Calculated properties

hydroxylated monoclinic HfO2(-111), with 2.3 terminal OH and 2.3 bridging OH per nm², reaction O-H* + Ru(EtCp)2 → O-Ru(EtCp)* + EtCpH (Ru(EtCp)2 = bis(ethylcyclopentadienyl)ruthenium), 1.31 nm² cell by r2SCAN+rVV10 (remark: not checked against measurements) → reaction energy to the adsorbed products, relative to the separated reactants 0.28 eV, reaction energy to the fully separated products, referenced to the separated reactants 1.99 eV, ΔE<sub>rxn</sub> (separated reactants → separated products, surface annealed) 1.64 eV, desorption energy E<sub>des</sub> of the gas-phase product 1.71 eV
β-Si<sub>3</sub>N<sub>4</sub>(0001) with Cl and NH coverages of 6.0 and 6.0 nm⁻², reaction Cl* + Hf(NMe2)4 → NMe2* + HfCl(NMe2)3 (Hf(NMe2)4 = tetrakis(dimethylamido)hafnium), 1.50 nm² cell by HSE06-D3(BJ)//r2SCAN+rVV10 (remark: not checked against measurements) → reaction energy to the adsorbed products, relative to the separated reactants -1.48 eV, reaction energy to the fully separated products, referenced to the separated reactants -0.83 eV, desorption energy E<sub>des</sub> of the gas-phase product 0.66 eV
TiN(111), with a full layer of NH in the places of the next N, reaction N-H* + RuCp2 → N-Ru(C5H5)* + CpH (RuCp2 = bis(cyclopentadienyl)ruthenium), 0.93 nm² cell, gas at 10 Pa by transition-state theory on optB88-vdW//r2SCAN+rVV10 (remark: r2SCAN+rVV10 missed its lab check on sticking probabilities) → Arrhenius parameter E<sub>a</sub> for the rate constant from the adsorbed state at 250 °C 2.84 eV, log10[k(250 °C)/s⁻¹] for the adsorbed precursor state reacting -13.7, log10 of the reverse rate constant in s⁻¹ at 250 °C 7.1, log10 of the reaction probability per surface collision at 250 °C -24.5
clean Ru(0001), (cyclopentadienyl)tris(dimethylamido)hafnium adsorbed on a full inhibitor layer of butyltrihydroxysilane (bound by Si(nBu)(OH)3 → SiC4H11O3* + ½ H2; 5.1 per nm²), less one molecule per cell,, 1.57 nm² cell, gas at 10 Pa by transition-state theory on optB88-vdW//r2SCAN+rVV10 (remark: not checked against measurements; the reference layer relaxed to a lower form; with estimated vibrations) → log10 of the equilibrium fractional coverage by the intact molecule at 250 °C, ignoring reactions -7.0
clean Mo(110), reaction C2H5O* → C2H4O + H* at a full inhibitor layer of ethanol (bound by EtOH → C2H5O* + ½ H2; 5.9 per nm²), 1.54 nm² cell by RPBE//r2SCAN+rVV10 (remark: r2SCAN+rVV10 missed its lab check on layers' densities and losses) → greatest barrier out of a local minimum on the reaction path 0.84 eV, desorption energy E<sub>des</sub> of the gas-phase product -0.11 eV
OH-terminated 4H-SiC(0001) (one OH per surface Si atom), reaction O-H* + Hf(MeCp)2Me(OMe) → O-Hf(MeCp)2Me* + MeOH (Hf(MeCp)2Me(OMe) = methoxo(methyl)bis(methylcyclopentadienyl)hafnium), 0.98 nm² cell, gas at 10 Pa by transition-state theory on HSE06-D3(BJ)//r2SCAN+rVV10 (remark: r2SCAN+rVV10 missed its lab check on sticking probabilities; on the hexagonally stacked one of this polytype's two terraces; with estimated vibrations) → log10 of the site-normalized net reaction rate in s⁻¹ at 150 °C, with competing channels neglected -15.1, log10 of the site-normalized net reaction rate in s⁻¹ at 250 °C, with competing channels neglected -13.1, log10 of the site-normalized net reaction rate in s⁻¹ at 350 °C, with competing channels neglected -11.7, log10 of the site-normalized net reaction rate in s⁻¹ at 450 °C, with competing channels neglected -10.7
native-oxide model for ruthenium consisting of a disordered RuO<sub>2</sub> layer on Ru(0001) with 3.8 OH per square nanometre, tricarbonyl(trimethylenemethane)ruthenium adsorbed on a full inhibitor layer of 3-hexyne (bound by hexyne → C6H10*; 0.6 per nm²), 1.57 nm² cell by transition-state theory on r2SCAN+rVV10 (remark: not checked against measurements; one patch of a glass that a learned potential made; with estimated vibrations) → Arrhenius activation energy E<sub>a</sub>,des for desorption of the intact molecule, T = 250 °C 0.90 eV, log10 of the prefactor of molecular desorption in s⁻¹ at 250 °C 17.6, lg(k<sub>des</sub>/s⁻¹), molecular desorption, T = 150 °C 6.9, lg(k<sub>des</sub>/s⁻¹), molecular desorption, T = 250 °C 8.9, lg(k<sub>des</sub>/s⁻¹), molecular desorption, T = 350 °C 10.3
amorphous SiO<sub>2</sub> with 4.1×10¹⁴ OH/cm², reaction O-H* + Ru(EtCp)2 → O-Ru(EtCp)* + EtCpH (Ru(EtCp)2 = bis(ethylcyclopentadienyl)ruthenium) at a full inhibitor layer of phenol (bound by phenol + OH* → C6H5O* + H2O; 4.1 per nm²), less one molecule per cell,, 1.45 nm² cell, gas at 10 Pa by transition-state theory on rev-vdW-DF2//r2SCAN+rVV10 (remark: not checked against measurements; from a constrained structure, not a true saddle; one patch of a glass that a learned potential made; the slab has a lower form; with estimated vibrations) → log10[k(250 °C)/s⁻¹] for the adsorbed precursor state reacting -47.2